Simulation summary

PBE gives NaInO2 [P4mm, No. 99] (cell parameters taken from CuInO2) (remark: doubtful) an average DOS within approximately ±0.2 eV of the Fermi level of 0.090 states/eV per atom. PBE+D3(BJ) predicts that TiSnS3Se [P3m1, No. 156] has a formation energy of -0.89 eV/atom. PBE predicts that TaVSe5 [I4mm, No. 107] (at a pressure of 6 GPa) has a density of 5.899 g cm⁻³, a mean distance to the closest neighbouring atom of 2.325 angstrom, a shortest Se–X distance (X in the first shell) of 2.205 angstrom, a maximum first-shell Se–neighbour separation r_max of 2.491 angstrom and a ΔV/V of -33.43 %. r2SCAN predicts that FePdCo2 [I4/mmm, No. 139] (ε_biax = -1.2% in the (001) plane) has an average DOS within approximately ±0.2 eV of the Fermi level of 0.742 states/eV per atom, an average Fermi velocity of 3.916 10⁵ m/s, a degree of spin polarisation around EF of -65.00 %, a largest atomic spin magnetic moment of 3.035 μB, an E_strain of 2.518 meV/atom and an avg. in-plane stress (+ = tension) of -2.666 GPa. EAM (force field) predicts that CoAu2Cu [C2/m, No. 12] (ε_biax = +1% in the (100) plane) has an E_strain of 2.103 meV/atom and an avg. in-plane stress (+ = tension) of 2.288 GPa. WC predicts that Pt2PdIrSi4 [Pm, No. 6] has an average DOS within approximately ±0.2 eV of the Fermi level of 0.239 states/eV per atom. PET-OMat-S (machine-learned potential) predicts that SnGeO4 [Cmmm, No. 65] has a G_Hill of 89.81 GPa and a VRH Young's modulus of 232.0 GPa. rigid-ion Morse (force field) predicts that Mg2Zn3O5 [Imm2, No. 44] ((001)-plane biaxial strain: +1%, cell clamped out of plane) has an E_strain of 2.058 meV/atom and an avg. in-plane stress (+ = tension) of 2.719 GPa. r2SCAN gives WReTe4 [P-6m2, No. 187] (at a pressure of 0.5 GPa) a magnetization M of 0.16 Bohr magnetons per atom. PBEsol gives ScGa2Al3N6 [Cm, No. 8] an atomic volume of 11.3 Å3/atom. PBE predicts that HfTiBr8 [P2, No. 3] (remark: doubtful) has a mh* (harmonic average over directions) of 1.334 mₑ. PET-MAD-S 1.6 (machine-learned potential) gives elpasolite Cs2LiYCl6 [Fm-3m] (+2% uniaxial strain along [110]) an E_strain of 1.074 meV/atom and a σ (uniaxial, tension positive) of 0.586 GPa. LDA gives HfZr3O8 [C222, No. 21] an a of 5.612 angstrom, a length of lattice vector b of 10.55 angstrom, a lattice parameter c of 5.613 angstrom, a density of 5.797 g cm⁻³, a mean distance to the closest neighbouring atom of 2.046 angstrom and a shortest Zr–X distance (X in the first shell) of 2.052 angstrom. PBE gives alpha-Ge3N4 (remark: doubtful) a mh* (harmonic average over directions) of 1.419 mₑ. LDA predicts that Hf2NS [Pmm2, No. 25] has an atomic volume of 13.9 Å3/atom. LDA gives SnSi7 [P-43m, No. 215] (ε_biax = +0.5% in the (001) plane) (remark: without LO-TO splitting) a highest-frequency Γ mode without LO–TO splitting of 483 cm⁻¹.